Simulation summary

r2SCAN+rVV10 predicts that the ligand transfer F* + HBr → Br* + HF, which hands Br to a top Si atom (originally bonded to 3 O and 1 F) on amorphous SiO2 with 4.1 F per nm² (1.45 nm² cell) (remark: one patch of a glass that a learned potential made; the surface is metastable, as it has a lower form) has a Br-Si separation at the saddle point (bond formed in the reaction) of 2.57 Å, a H-F separation at the saddle point (bond formed in the reaction) of 1.08 Å, a H-Br separation at the saddle point (bond broken in the reaction) of 1.76 Å, a F-Si separation at the saddle point (bond broken in the reaction) of 1.85 Å and a lower bound for the TS imaginary mode (magnitude) of 259 cm⁻¹.